First-principles data

1. rhombohedral Pb2CdSnTe4 (No. 160): HISS theoretical Eg (direct) 1.075 eV, direction-averaged hole mass mh (harmonic mean) 0.220 m₀
2. rhombohedral AlBiS2(11-20) (No. 166), 7.0 Å slab: HISS theoretical Eg (direct) 0.752 eV
3. rhombohedral FrICl2(10-10) (No. 166), 10.9 Å slab: SG4 theoretical Eg (direct) 2.323 eV
4. RbLiGeF6 (P312), (11-20) surface, 7.8 Å film: r2SCAN+D3(BJ) theoretical Eg (direct) 4.029 eV
5. monoclinic Sr2ZnGeN(010) (No. 11), 3.8 Å slab: HISS theoretical Eg (direct) 1.119 eV
6. CsSnS3 (P-1), (110) surface, 14.4 Å film: HISS theoretical Eg (direct) 3.478 eV [measured: bulk CsSnS3 (triclinic, P-1): band gap 2.44 eV]
7. rhombohedral Cs2Rb2HgBi2 (No. 166): DFT-PBEsol theoretical Eg (direct) 0.576 eV
8. K3H2F (Immm): DFT (LDA) theoretical Eg (direct) 3.675 eV
9. trigonal Rb2Sb2Al2O7(10-11) (No. 164), 12.7 Å slab: DFT-HSE06 theoretical Eg (direct) 3.252 eV
10. orthorhombic CaAg2TeSe4(110) (No. 74), 5.7 Å slab: DFT-PBEsol theoretical Eg (direct) 0.984 eV
11. monoclinic In3Ga2As4Sb(010) (No. 8), 6.4 Å slab: vdW-DF3-opt2 theoretical Eg (direct) 0.718 eV
12. HfTiSnS6 (R3), sheet, 1 layer: HSE06+D3(BJ) theoretical Eg (direct) 1.878 eV, direction-averaged hole mass mh (harmonic mean) 0.307 m₀
13. trigonal Si5C3(11-20) (No. 156), 6.3 Å slab: MS-PBEl (remark: doubtful: the gap is so narrow that the bands may be crossed or inverted) theoretical Eg (direct) 0.118 eV
14. BaBi2F12 (P-1): HISS theoretical Eg (direct) 5.813 eV, direction-averaged hole mass mh (harmonic mean) 5.072 m₀
15. Pb4CdS5 (I4), (110) surface, 19.4 Å film: HISS theoretical Eg (direct) 2.019 eV
16. cubic SrAuP(001) (No. 198), 6.5 Å slab: DFT-r2SCAN (remark: doubtful: the gap is so narrow that the bands may be crossed or inverted) theoretical Eg (direct) 0.566 eV